First-principles data

Crystal, Space group, System, Functional, Remark, Result
SnPtS2Se2, "C2/m, No. 12", -, GLLB-SC, -, calculated band-gap energy 0.52 eV
tetragonal FeTe, "P4/nmm, No. 129", "2D slab, 1-layer", DFT (LDA), -, magnetization M 0.95 μB per atom
Ce3ZrO8, "Pm-3m, No. 221", -, MACE-MPA-0 (machine-learned potential), -, volume 13.0 Å³/atom
Zr3PtS4Te4, "Pm, No. 6", "Br_S (site 1 of 4), 1/8 substitution", DFT-r2SCAN, doubtful: it includes the strain energy of another functional's geometry, substitution energy -0.03 eV
FeAsS, "P2_1/c, No. 14", "Fe_S×, calculated in a cell of 36 atoms", DFT-PBEsol, -, largest atomic spin magnetic moment 1.965 μB
(110)-oriented BeCo2Si surface, "Fm-3m, No. 225", 5.6 Å thick, DFT (LDA), doubtful: it includes the strain energy of another functional's geometry, surface energy 2.81 J m⁻²
Sn2GeSeTe2, P3m1, -, SCAN, -, m_h* (harmonic average over directions) 0.110 mₑ
(110)-oriented Ga4GeS8 surface, "C2/m, No. 12", 7.0 Å thick, DFT-PBE, "doubtful: the cells may differ in a second way, such as a distortion that only some of them made, so their differences needn't come from the stated change", surface energy -0.05 J m⁻²